Computed values

We ran BLYP on titanium molybdenum tin sulfide (TiMo2SnS8) (C2/m, no. 12) (-0.8% biaxial strain in the (001) plane) and found that its electronic density of states near the Fermi level (within about 0.4 eV) is 0.503 states/eV per atom.

When Sn4GeSi3 (Pmm2, no. 25) (+2.4% biaxial strain in the (010) plane) is calculated with DFT-PBEsol, the ΔE vs. the undeformed cell is 11.05 meV/atom and the average in-plane normal stress (+ tensile, − compressive) is 2.584 GPa.

We ran DFT-PBE on hafnium sulfide (HfS2) (Fm-3m, no. 225) and found that its ΔE (vs. P42/nmc phase) is 80.51 meV/atom.

We ran DFT-PBE on L12 ScAl3 (Pm-3m) (+1.5% biaxial strain in the (001) plane) and found that its volume is 17.7 Å³ per atom.

When zirconium hafnium oxide (Zr3HfO8) (P4/mmm, no. 123) is calculated with DFT (LDA), the average electron effective mass is 0.77 m0.

We ran DFT-PBEsol on Mg2SnGeO6 (R3) (+1.6% uniaxial strain along [1-100]) and found that its average electron effective mass is 0.30 m0.

When Sn2GeC (P3m1, no. 156) is calculated with DFT-PBEsol, the E_form is 0.64 eV atom⁻¹.

We ran DFT-r2SCAN on tantalum vanadium molybdenum oxide (TaVMoO8) (Cm, no. 8) and found that its d_min(O–first shell) is 1.607 Å and its distance from oxygen to the furthest atom in its first coordination sphere is 2.108 Å.

When Sn3S2Se4 (P3m1, no. 156) is calculated with PET-OMAD-S+D3(BJ) (machine-learned potential) (remark: doubtful: it relaxed to a cell whose proportions differ from the given one's by over 8%), the second-order elastic constant C44 is 16.42 GPa and the Hill-averaged Poisson ratio is 0.282.

When CuPt-ordered GaAlAs2 (R3m) is calculated with DFT-PBE, the min. optical phonon freq. at Γ (imag. as negative) is 65.58 cm-1.

We ran DFT-PBEsol on the Mn-Fe-Ni compound MnFeNi2 (Pmmm, no. 47) (+0.8% biaxial strain in the (001) plane) (remark: not the ground state) and found that its volume is 10.8 Å³ per atom.

We ran LAK on tin silicide (Sn5Si3) (P3m1, no. 156) (+1.5% biaxial strain in the (0001) plane, other dimensions held) and found that its calculated band gap is 0.00 eV.

We ran DFT (LDA) on calcium cadmium oxide (Ca5CdO6) (Cm, no. 8) (+1.5% uniaxial strain along [100]) and found that its calculated band gap is 2.31 eV.

We ran PET-OMAD-S (machine-learned potential) on strontium calcium titanium oxide (SrCaTi2O6) (P4/mmm, no. 123) and found that its volume is 11.5 Å³ per atom.

We ran DFT-r2SCAN on lead hafnium titanium oxide (Pb2HfTiO6) (I4mm, no. 107) (+1% biaxial strain in the (100) plane) and found that its calculated Eg^dir is 3.013 eV.

When In2AsP (P-4m2, no. 115) (+1.2% biaxial strain in the (001) plane) is calculated with GFN1-xTB (tight binding) (remark: without LO-TO splitting), the highest optical phonon frequency at Γ is 323 cm-1.

When Mg3SSeTe (P3m1, no. 156) is calculated with DFT-PBEsol, the average electron effective mass is 0.22 m0.

When a 2D sheet of In2SeS is calculated with DFT-r2SCAN, the min. optical phonon freq. at Γ (imag. as negative) is 42.29 cm-1.

When the Ni-Cu-Al compound NiCuAl2 (Imm2, no. 44) (-0.5% uniaxial strain along [001]) is calculated with DFT-PBEsol (remark: doubtful), the average strain perpendicular to the loading direction is 0.143 %.

When Al3As2Sb (P3m1, no. 156) (+1.5% biaxial strain in the (10-10) plane) is calculated with DFT-PBEsol (remark: without LO-TO splitting), the highest optical phonon frequency at Γ is 357 cm-1.

When AuIn3 (P63/mmc) (on the lattice of NiIn3) is calculated with DFT-PBEsol, the average distance from each atom to its closest neighbor is 2.767 Å and the ⟨dNN⟩ (Au site, 8-fold coordination) is 2.800 Å.

When CsCl-type MnRh is calculated with MACE-MPA-0 (machine-learned potential), the incompressibility is 192 GPa.

We ran WC on a 2D sheet of titanium sulfide (TiS2) and found that its work function Φ is 5.70 eV.

When gallium aluminum arsenide (GaAl4As5) (R3m, no. 160) (+3.6% biaxial strain in the (0001) plane) is calculated with PET-MAD-S 1.6 (machine-learned potential), the volume is 24.2 Å³ per atom.